Computed values

| Compound | Symmetry | Method | Remark | Result |
|---|---|---|---|---|
| Al3AsSe3 | R3m | GGA-PBEsol | doubtful | density of states N(E) averaged over approximately EF ± 0.2 eV 0.428 states/eV per atom |
| tantalum lead sulfide (TaPbS2) | P6_3/mmc, hexagonal | r²SCAN | without LO-TO splitting | highest optical phonon frequency at Γ 391 cm⁻¹ |